Simulation summary

Within MACE-MPA-0 (machine-learned potential), orthorhombic ordered PtGe<sub>0.5</sub>Si<sub>0.5</sub> (Pmn2<sub>1</sub>) is found to have a mean atomic volume of 16.0 Å3/atom. Within PBE+D3(BJ), Hf2ZrTiS8 (P2/m) (+4.5% uniaxial strain along [010]) is found to have a mean atomic volume of 21.4 Å3/atom. Pb4NF4Cl (Cm) was studied in rVV10, where its mean atomic volume equals 22.3 Å3/atom. trigonal Ca<sub>2</sub>NF (P-3m1) was studied in PBEsol, where its mean atomic volume equals 15.4 Å3/atom.